Simulation summary

compound  space group  case  method  remark  result
B-Nb2O5  C2/c  Al on Nb's site  HSE  the host's gap is unsure  transition level above valence band (0/-2) 1.25 eV; transition level below conduction band (0/-2) 2.92 eV
β-Si3N4(0001) with 6.0 NH2/nm² and 6.0 NH/nm²  -  loss peak (mostly the twist of NH2 bonded to two Si) in the infrared difference spectrum (after less before, reacting groups only, field normal to the surface, 20 cm-1 line width) of the step N-MoCl4* + NH3 → N-MoCl3(NH2)* + HCl (earlier: MoCl5 binds at N-H and loses Cl as HCl; one surface proton had also moved), 1.5 nm² supercell  r2SCAN+rVV10  such values missed their lab check in r2SCAN+rVV10; the product may have lower forms  harmonic wavenumber 1137 cm-1
Sc  P6_3/mmc  I_1 stacking fault on (0001)  PBEsol on r2SCAN geometries  not checked against measurements  fault energy 77.9 mJ/m²
otherwise pristine 2×1-reconstructed silicon (001) surface  -  band of the bend of GeH bonded to three Si (2 modes per cell) at the reacting site before the step H* + H* → H2(g) (at neighbouring atoms of two dimers in one row (Si-H and Ge-H)), 2.4 nm² supercell  rev-vdW-DF2  -  harmonic wavenumber (intensity-weighted mean) 541 cm-1
two-atom system of uncharged Be and B in free space  -  head-on impact, CM-frame energies, lowest electronic state obtained  scalar-relativistic PBE0  not checked against measurements  distance of closest approach (at 1 eV) 1.325 Å; distance of closest approach (at 3 eV) 1.219 Å; distance of closest approach (at 10 eV) 1.009 Å; distance of closest approach (at 30 eV) 0.716 Å; distance of closest approach (at 100 eV) 0.4468 Å; distance of closest approach (at 300 eV) 0.2816 Å
chain-C6 adsorbed on Si-terminated TaSi2(10-12)  -  chain-C6: a chain of bare carbon atoms  rev-vdW-DF2  -  net Bader charge on the adsorbate -5.84 e; work function change on adsorption (one adsorbate per 1.53 nm²) 0.02 eV; highest harmonic wavenumber of the adsorbate 1232 cm-1
fluorinated wurtzite ZnO(10-10) with 11.9 F/nm²  -  ligand transfer F* + SiBr4 → Br* + SiFBr3, which hands Br to a top Zn atom (originally bonded to 4 F and 1 O), surface unit cell of 1.34 nm²  rev-vdW-DF2//r2SCAN+rVV10  not checked against measurements; the surface is metastable, as it has a lower form  adsorption energy before reaction (negative if bound) -0.42 eV; reaction energy (from the separated reactants to the separated products) -1.17 eV; reaction energy (from the separated reactants to the adsorbed products, before desorption) -1.53 eV; desorption energy of the gaseous product 0.36 eV
one N atom replacing one O atom in a-InGaZnO4 cooled at a rate of 270 K ps⁻¹  -  on a fourfold-coordinated O site with Ga (1.90, 2.04 Å) and In (2.12, 2.30 Å) neighbors in the defect-free host  HSE06 (relaxed in HSE06)  a learned potential made the glass; not checked against measurements, and a related check on crystals missed; the RPA puts such levels lower in energy; one site in one model  transition level below conduction band (+1/-1) 0.61 eV
hydroxylated monoclinic HfO2(-111), with 2.3 terminal OH and 2.3 bridging OH per nm², after replacing 0.8 OH per nm² by F  -  reaction OH(surface) + 1/2 F2(g) → F(surface) + 1/2 O2(g) + 1/2 H2(g), surface unit cell of 1.31 nm²  HSE06//r2SCAN+rVV10  not checked against measurements  mean reaction energy (from zero up to this coverage) -0.91 eV
amorphous Ga-Zn oxide (Ga:Zn = 1:2)  -  Zn atom (bonded to 5 O; to 4 O without the defect; 3.47 Å from the defect) at interstitial H (charge -1; as a hydroxyl; nearest metals Ga at 2.3 Å, Zn at 2.4 Å, Ga at 2.7 Å, Ga at 2.8 Å and Zn at 2.9 Å)  r²SCAN  not checked against measurements; a learned potential made the glass; metals trap two of the electrons, and in HSE06 such forms are almost never as stable as charge +1; without the cell's charged background, about 0.2 eV higher per unit of positive charge; with the core hole its sign may differ  initial-state Zn 1s binding-energy shift (relative to its element's mean in the defect-free film) 0.24 eV; initial-state Zn 1s binding-energy shift (relative to the same atom without the defect) -0.05 eV
B-Ta2O5  C2/c  Ru_{i} center  r2SCAN with HSE06 band edges  a lower state may be missing; a charge may not be stable  zero phonon line (electron capture at charge +3) 2.54 eV; relaxation energy (electron capture at charge +3) 0.88 eV; mean phonon energy (electron capture at charge +3) 62 meV; lower bound on the Huang Rhys factor (electron capture at charge +3) 14.3; classical barrier to nonradiative capture (electron capture at charge +3) 0.78 eV; emission width at 300 K (electron capture at charge +3) 0.60 eV
bare Mo(110)  -  ordered monolayer of the phosphonic acid C6H6F9O3P (R-PO(OH)2 → RPO3H* + ½ H2, R = 1H,1H,2H,2H-perfluorohexyl), 2.38 molecules per nm², 1 per cell  rev-vdW-DF2  this kind of calculation missed its lab check; such changes were mostly too negative  change in work function on coating -0.02 eV
tetragonal WSi2  I4/mmm  single-crystalline, (101) top surface, in-plane current with I ⟂ [010], specularity parameter p = 0 at all surfaces  r2SCAN + a Boltzmann size-effect model  not checked against measurements; its bulk resistivity comes from a calculation that missed its lab check  thin-film resistivity at 295 K (5 nm thick) 57.8 μΩ cm; thin-film resistivity at 295 K (10 nm thick) 35.2 μΩ cm; thin-film resistivity at 295 K (20 nm thick) 22.6 μΩ cm
Ru  P6_3/mmc  freestanding (0001) thin film (t = 1.71 nm), thickness: 8 atomic layers, top-side adsorbate: ordered O at 7.9 atoms/nm², temperature: 300 K, transport direction: [1-100]  r²SCAN  not checked against measurements  ballistic conductance per width 28.4 G₀/nm; ballistic conductance per cross-sectional area 1.29 ×10¹⁵ S/m²; ratio to the bulk's ballistic conductance per area 0.917; ratio to the bulk's conductivity (at the same constant relaxation time) 0.662; ratio to the clean film's ballistic conductance (along the same crystal direction) 0.862
amorphous In-Ga oxide (In:Ga = 1:5)  -  O atom (neighbours Ga at 1.98 Å (which has 4 O), Ga at 2.09 Å (4 O), In at 2.14 Å (6 O), In at 2.28 Å (5 O); 2.52 Å from the defect) at an O vacancy holding two H (charge 0; as two H on metals; the missing O was bonded to 1 In and 3 Ga; nearest metals Ga at 2.1 Å, Ga at 2.1 Å, In at 2.3 Å, Ga at 2.8 Å and In at 3.5 Å)  HSE06 ΔSCF on r2SCAN geometries  not checked against measurements; a learned potential made the glass  core-level O 1s binding-energy shift (relative to its element's mean in the defect-free film) -0.59 eV
gas-phase reaction MoOCl4 + SiF(OSiH3)3 → Mo(OSi(OSiH3)3)Cl4F  -  second reactant: a molecular model of a fluoride; surface modeled: silica  ωB97X-D3(BJ)  -  Hirshfeld charge on the Mo in the product 0.86 e; Hirshfeld charge on the Si at the reaction site in the product 0.63 e